We ran vdW-DF-C09 on Al2InGaSe2S2 (Cm) (Cm order with 67% unlike pairs) (remark: doubtful: it includes the strain energy of another functional's geometry) and found that its relative energy vs. the Cm ordering with 0% heteroatomic pairs is -6.517 meV/atom.